## H_O (one H on an O site) in amorphous In-Ga-Zn oxide with In:Ga:Zn = 5:1:3, site-averaged
HISS results
remark: a learned potential made the glass; not checked against measurements; leaves out levels buried in the valence band, so may be too shallow; some of its traps are shallow in r2SCAN, and may ionise in a larger cell
filled Kohn-Sham defect level relative to the conduction band minimum (charge -1): -1.23 eV

## hydrogen interstitial (H_i) in amorphous In-Ga oxide with In:Ga = 2:1, site-averaged
HSE06 (relaxed in HSE06) results
remark: a learned potential made the glass; not checked against measurements; leaves out levels buried in the valence band, so may be too shallow; some of its traps are shallow in r2SCAN, and may ionise in a larger cell
filled Kohn-Sham defect level relative to the conduction band minimum (charge -1, as a hydroxyl beside two trapped electrons): -0.95 eV